With learned potential, on a structure that it relaxed and DFT didn't, we obtain for the (0001) surface of Ni2InGa (P63/mmc) (slab: large) a MLIP adsorption energy of C (MLIP-relaxed structure, no DFT relaxation) of 2.41 eV, a MLIP adsorption energy of CH3 at the MLIP-relaxed geometry, without DFT relaxation of 0.52 eV and a MLIP-predicted ΔE_C* − ΔE_CH3* on a structure relaxed with the MLIP only of 1.88 eV. Calculations on the (0001) Ni8Ag5ZnIn16 surface (#156) (slab: large) with learned potential, on a structure that it relaxed and DFT didn't yield a MLIP adsorption energy of C (MLIP-relaxed structure, no DFT relaxation) of 4.03 eV, a MLIP adsorption energy of CH3 at the MLIP-relaxed geometry, without DFT relaxation of 0.45 eV and a MLIP-predicted ΔE_C* − ΔE_CH3* on a structure relaxed with the MLIP only of 3.58 eV.